r2SCAN+rVV10 run on reduced-density amorphous SiO2, reaction Si-O + H2 → Si-H + H-O of one molecule with one Si-O bond, a single 1.64 Å bond, picked for its low product energy, between the attacked Si (bound to 4 O) and the leaving O (bound to 2 Si, bond angle 134°) (remark: barely checked against measurements; the glass is a bond-switching model; probably about 0.2 eV too low, to judge by coupled cluster on molecules) finished: reaction barrier measured from the free molecule and the empty glass = 2.30 eV, barrier to reaction from the molecule's energetically most favourable state beside the bond = 2.40 eV